With rev-vdW-DF2, we obtain for the band of the bend of OH bonded to Si (2 modes per cell) at the reacting site after the step O-H* + Si(nPr)(OMe)3 → O-Si(nPr)(OMe)2* + MeOH on amorphous SiO2 surface carrying 4.1 × 10¹⁴ OH/cm² (A_cell = 1.5 nm²) (remark: not checked against measurements; one small patch, and a learned potential made the glass; the product may have lower forms) an infrared intensity (per cell, field normal to the surface) of 42 km/mol.
With PBEsol, we obtain for the band of the Ge-C stretch of CH3 bonded to Ge (mixed with the motion of the slab's own bonds; one mode per cell) at the reacting site after the step SiH3CH3(g) → SiH3* + CH3* (at the two atoms of one dimer (bare Ge and bare Ge)) on Si(001)-(2×1) slab with the remaining surface sites passivated by hydrogen (A_cell = 2.4 nm²) (remark: not checked against measurements; the product may have lower forms) an infrared intensity (per cell, field normal to the surface) of 2.1 km/mol.
Calculations on the band of the O-H stretch of hydrogen-bonded OH bonded to two Al (one mode per cell) at the reacting site before the step O-H* + MoF6 → O-MoF5* + HF on OH-terminated α-Al2O3(0001) with 15.3 bridging OH nm⁻² (A_cell = 1.4 nm²) with r2SCAN+rVV10 (remark: not checked against measurements) yield an infrared intensity (per cell, field normal to the surface) of 0.3 km/mol.
With PBEsol, we obtain for the band of the Si-O stretch of O bonded to three Mg and Si (one mode per cell) at the reacting site after the step O-H* + SiMe3(NMe2) → O-SiMe3* + HNMe2 on hydroxylated MgO(111), with 13.1 bridging OH per nm² (A_cell = 0.9 nm²) (remark: not checked against measurements; the product may have lower forms) an infrared intensity (per cell, field normal to the surface) of 130 km/mol.